{"formula": "amorphous InGaZnO4 of low density (5.53 g/cm³)", "case": "O atom (bonded to 1 In, 1 Ga and 1 Zn; 2.85 Å from the defect) at an O vacancy holding one H (charge +1; as H on metal; the missing O was bonded to 1 In and 2 Ga; nearest metals Ga at 1.7 Å, In at 2.2 Å, Ga at 2.5 Å, Zn at 3.0 Å and Ga at 3.5 Å)", "xc": "DFT (r2SCAN)", "remark": "not checked against measurements; a learned potential made the glass; without the cell's charged background, about 0.2 eV higher per unit of positive charge; with the core hole its sign may differ", "initial-state O 1s binding-energy shift (relative to its element's mean in the defect-free film) [eV]": -0.26, "initial-state O 1s binding-energy shift (relative to the same atom without the defect) [eV]": 0.04}